DFT results

With r²SCAN, we obtain for P substituting for Se in ZrGaSe (P4/nmm) (1 in 8) a lattice constant a of 3.685 Å, a lattice constant c of 8.543 Å and a change in volume per atom of -0.313 %.
Calculations on cubic perovskite Cl$_{3}$MgRb with r²SCAN yield a lattice constant a of 5.005 Å.
Calculations on cubic Ga$_{12}$Gd$_{4}$Pd (No. 229) with PBEsol yield a lattice constant a of 8.538 Å.
Calculations on TaRu2Pt (P4/mmm) with r²SCAN yield a lattice constant a of 3.914 Å and a lattice constant c of 3.852 Å.
Calculations on Zn substituting for Hg in CdHg2S3 (C2) (1 in 8) with r2SCAN+D3(BJ) yield a lattice constant a of 6.894 Å, a lattice constant b of 4.123 Å, a lattice constant c of 9.713 Å, a mean distance from the doped site to its 2 nearest neighbours of 2.290 Å and a change in volume per atom of -2.443 %.
With HSE06, we obtain for trigonal Mg$_{4}$S$_{5}$Te$_{3}$Zn$_{4}$ (No. 156) a lattice constant a of 4.111 Å and a lattice constant c of 27.12 Å.
Calculations on an I dopant on a Cl site (I$_\text{Cl}$) in tetragonal BrClLi$_{2}$ (No. 122) (1 in 8) with r²SCAN yield a lattice constant a of 5.721 Å, a lattice constant c of 11.31 Å, a mean distance from the doped site to its 4 nearest neighbours of 2.690 Å and a change in volume per atom of 3.290 %.
Calculations on monoclinic NbO$_{8}$Sc$_{2}$Ta (No. 3) with r²SCAN yield a lattice constant a of 4.822 Å, a lattice constant b of 5.698 Å and a lattice constant c of 5.114 Å.
With r²SCAN, we obtain for a Sn dopant on an Al site (Sn$_\text{Al}$) in tetragonal Al$_{2}$Co (No. 123) (1 in 16) a lattice constant a of 4.108 Å, a lattice constant c of 2.650 Å, a mean distance from the doped site to its 10 nearest neighbours of 2.729 Å and a change in volume per atom of 1.916 %.
Calculations on a Zr dopant on a La site (Zr$_\text{La}$) (next to 4 Cu, 10 Ge and 1 Pt) in monoclinic CuGe$_{4}$La$_{2}$Pt (No. 5) (1 in 8) with r²SCAN yield a lattice constant a of 4.381 Å, a lattice constant b of 17.11 Å, a lattice constant c of 4.343 Å, a mean distance from the doped site to its 15 nearest neighbours of 3.226 Å and a change in volume per atom of -1.684 %.
Calculations on an O dopant on a S site (O$_\text{S}$) (4-fold site) in hexagonal S$_{2}$SnZn (No. 186) (25% O) with r2SCAN+rVV10 yield a lattice constant a of 3.763 Å, a lattice constant c of 13.82 Å, a mean distance from the doped site to its 4 nearest neighbours of 2.237 Å and a change in volume per atom of -8.998 %.
Calculations on tetragonal CaIn$_{12}$La$_{3}$ (No. 123) with PBEsol yield a lattice constant a of 4.695 Å and a lattice constant c of 18.73 Å.
With r²SCAN, we obtain for substitutional Pb on the Ca site in inverse perovskite Ca3TlN (site fraction 1/24) a lattice constant a of 4.914 Å, a mean distance from the doped site to its 2 nearest neighbours of 2.669 Å and a change in volume per atom of -0.161 %.
With r2SCAN+rVV10, we obtain for a Se dopant on a S site (Se$_\text{S}$) (site 1 of 4) in hexagonal Mo$_{2}$S$_{8}$TaTi (No. 187) (12.5% Se) a lattice constant a of 3.267 Å, a lattice constant c of 24.72 Å, a mean distance from the doped site to its 3 nearest neighbours of 2.529 Å and a change in volume per atom of 1.517 %.
With r²SCAN, we obtain for ScIrGa2 (P21/m) a lattice constant a of 4.193 Å, a lattice constant b of 6.611 Å, a lattice constant c of 5.244 Å, a density of 9.357 g/cm³, a mean distance to the nearest neighbour of 2.592 Å and a β of the conventional cell of 113.2 °.
With r²SCAN, we obtain for a Sc dopant on a Mo site (Sc$_\text{Mo}$) in Cr3Si-type Mo$_{3}$Sn (1 in 24) a lattice constant a of 5.106 Å, a mean distance from the doped site to its 14 nearest neighbours of 2.985 Å and a change in volume per atom of 0.719 %.
With r²SCAN, we obtain for P substituting for S (next to 3 Cd and 1 Hg) in Cd3Hg2Zn2S7 (R3m) (3.57% P) a lattice constant a of 4.042 Å, a lattice constant c of 70.66 Å, a mean distance from the doped site to its 4 nearest neighbours of 2.466 Å and a change in volume per atom of -0.152 %.
Calculations on SnSi7 (I-42m) with r²SCAN yield a lattice constant a of 5.581 Å and a lattice constant c of 11.12 Å.
Measurements on BeO (P42/mnm) find a = 4.75, c = 2.74 Å (β, high-temperature phase, prepared at 2100 C, X-ray diffraction). With HSE06, we obtain for BeO (P42/mnm) a lattice constant a of 4.601 Å and a lattice constant c of 2.679 Å.
Calculations on a Ni dopant on an Ag site (Ni$_\text{Ag}$) in rhombohedral AgInSe$_{2}$ (No. 166) (1 in 7) with r²SCAN yield a lattice constant a of 3.967 Å, a lattice constant c of 19.55 Å, a mean distance from the doped site to its 6 nearest neighbours of 2.675 Å and a change in volume per atom of -1.574 %.
Calculations on CsFeGaF6 (P312) with HSE06 yield a lattice constant a of 5.429 Å, a lattice constant c of 6.471 Å, a density of 3.745 g/cm³, a mean distance to the nearest neighbour of 2.048 Å and a shortest distance between two atoms of 1.904 Å.
Calculations on a Pt dopant on a Ni site (Pt$_\text{Ni}$) (site 2 of 3) in tetragonal Ge$_{3}$Ni$_{4}$SiY$_{2}$ (No. 115) (1 in 16) with r²SCAN yield a lattice constant a of 4.016 Å, a lattice constant c of 9.668 Å, a mean distance from the doped site to its 4 nearest neighbours of 2.490 Å and a change in volume per atom of 0.904 %.
Calculations on orthorhombic In$_{2}$SSe (No. 31) with HSE06 yield a lattice constant a of 4.041 Å, a lattice constant b of 10.74 Å, a lattice constant c of 4.966 Å, a density of 5.248 g/cm³, a mean distance to the nearest neighbour of 2.577 Å and a shortest distance between two atoms of 2.518 Å.
Calculations on monoclinic Cl$_{2}$H$_{3}$Rb$_{5}$ (No. 12) with r²SCAN yield a lattice constant a of 15.49 Å, a lattice constant b of 4.381 Å and a lattice constant c of 11.14 Å.
With r²SCAN, we obtain for a Pd dopant on a Zn site (Pd$_\text{Zn}$) in stannite Cu$_{2}$GeS$_{4}$Zn (No. 121) (1 in 5) a lattice constant a of 5.327 Å, a lattice constant c of 10.46 Å, a mean distance from the doped site to its 4 nearest neighbours of 2.372 Å and a change in volume per atom of 0.140 %.
Calculations on tetragonal Co$_{5}$NbNiTa (No. 123) with r²SCAN yield a lattice constant a of 3.630 Å and a lattice constant c of 7.115 Å.
Calculations on a sheet of Pb$_{2}$SSe with r²SCAN yield a lattice constant a of 4.297 Å, a lattice constant b of 4.354 Å, a mean distance to the nearest neighbour of 2.728 Å, a height between the outermost atoms of 2.842 Å and a mean distance from Se to its 5 nearest neighbours of 3.004 Å.
With r²SCAN, we obtain for a Ni dopant on a Zn site (Ni$_\text{Zn}$) in trigonal RuZn$_{2}$Zr$_{3}$ (No. 164) (1 in 12) a lattice constant a of 4.646 Å, a lattice constant c of 5.756 Å, a mean distance from the doped site to its 14 nearest neighbours of 3.039 Å and a change in volume per atom of -0.542 %.
Calculations on Nb on a lattice site (Nb$_\text{Ag}$) in 2H-Ag (2.78% Nb) with r²SCAN yield a lattice constant a of 2.905 Å, a lattice constant c of 4.752 Å and a mean distance from the doped site to its 12 nearest neighbours of 2.899 Å.
With r2SCAN+D3(BJ), we obtain for trigonal HfSe$_{2}$Te$_{2}$Zr (No. 164) a lattice constant a of 3.874 Å and a lattice constant c of 26.03 Å.
Calculations on rhombohedral Hf$_{6}$InN (No. 148) with r²SCAN yield a lattice constant a of 8.466 Å, a lattice constant c of 7.593 Å, a density of 12.68 g/cm³, a mean distance to the nearest neighbour of 2.342 Å and a shortest distance between two atoms of 2.233 Å.
Calculations on Hg12Zn6TeS11Se6 (Cm) with HSE06 yield a lattice constant a of 13.79 Å, a lattice constant b of 12.40 Å and a lattice constant c of 11.83 Å.